First-principles data

r2SCAN run on Mg4Zr13O30 [P1], (2-21) surface finished: surface energy = 1.13 J/m2
r2SCAN+U+rVV10 run on (11-1) F6Na2OW surface [Cm, no. 8] finished: surface energy = 0.23 J/m2
r2SCAN run on Sc2S3 (scandium sulfide) [Immm, no. 71], (001)-oriented surface finished: surface energy = 0.48 J/m2
r2SCAN run on LiBa4Ge2ON5 [P-1], (01-2) surface finished: surface energy = 0.54 J/m2
r2SCAN run on Zr2C (zirconium carbide) [P4_2/mnm, no. 136], (310)-oriented surface finished: surface energy = 2.01 J/m2
r2SCAN run on Sr3La2O6 (strontium lanthanum oxide) [C2/m, no. 12], (111)-oriented surface finished: surface energy = 0.72 J/m2
r2SCAN run on (100) half-Heusler PtSbY surface (remark: may be polar) finished: surface energy = 1.27 J/m2
r2SCAN run on ZnGa2SnP4 (zinc gallium tin phosphide) [I-4, no. 82], (211)-oriented surface finished: surface energy = 0.92 J/m2
r2SCAN run on Re3H (rhenium hydride) [P-3m1, no. 164], (0001)-oriented surface finished: surface energy = 1.83 J/m2
r2SCAN+rVV10 run on Ca2LaBiTe2 (calcium lanthanum bismuth telluride) [P-3m1, no. 164], (01-14)-oriented surface finished: surface energy = 0.51 J/m2
r2SCAN run on SrGa2TiN4 (strontium gallium titanium nitride) [P3_121, no. 152], (01-11)-oriented surface (remark: may be polar) finished: surface energy = 1.66 J/m2
r2SCAN run on Zr2V2C3 [C2/m], (001) surface finished: surface energy = 2.38 J/m2
r2SCAN run on Li2MgNiO4 (lithium magnesium nickel oxide) [P2/c, no. 13], (10-1)-oriented surface, treated as non-magnetic finished: surface energy = 1.20 J/m2
r2SCAN run on Ti3BeB5 (titanium beryllium boride) [P-62m, no. 189], (30-32)-oriented surface finished: surface energy = 3.43 J/m2
r2SCAN run on PtGeO4 [Cmmm], (110) surface finished: surface energy = 1.70 J/m2
PBEsol run on CaW4C4 (calcium tungsten carbide) [I4/m, no. 87], (100)-oriented surface finished: surface energy = 2.36 J/m2
r2SCAN run on (211) half-Heusler AuLiSb surface finished: surface energy = 0.25 J/m2
r2SCAN run on TiPdPb [I-4c2], (110) surface finished: surface energy = 1.04 J/m2
r2SCAN run on Hf3NiGe3 [C2/m], (001) surface, no spin finished: surface energy = 1.53 J/m2
r2SCAN+rVV10 run on (10-10) Bi2Br3PTe3 surface [P31m, no. 157] finished: surface energy = 0.52 J/m2
r2SCAN run on (120) GeP2Zn surface [Pna2_1, no. 33] finished: surface energy = 0.78 J/m2
r2SCAN+rVV10 run on Pt2InAs (platinum indium arsenide) [P-6m2, no. 187], (10-10)-oriented surface finished: surface energy = 1.20 J/m2
r2SCAN run on (110) CuIn3Li2Pd2Ti3 surface [I-4m2, no. 119] (remark: may be polar) finished: surface energy = 1.66 J/m2
r2SCAN run on Ra-Au compound RaAu [Cmcm, no. 63], (010)-oriented surface finished: surface energy = 0.33 J/m2